Simulation summary

Formula & Space group & System & Functional & Remark & Density of states within about 0.4 eV of the Fermi level [states/eV per atom] \\
\hline
WMn$_{4}$Ru & F$\bar{4}$3m & Hf substitutional on W, substituted fraction x = 1/4 & LDA & doubtful: the average over energy may be far from the value at the Fermi level itself, and can even change the other way & 1.175 \\